Simulation summary

Task: estimate the DFT-PBE result for NaCd4Bi3 (R-3m).
Answer: D_calc 7.18 g cm⁻³, decomposition energy (negative if stable) 29 meV per atom, cohesive energy 1.52 eV per atom and DOS at EF 0.19 per eV per atom

Q: What does PBE+D3 give for monoclinic C3N3Cl7 (Cm, #8)?
A: The D_calc is 2.00 g cm⁻³.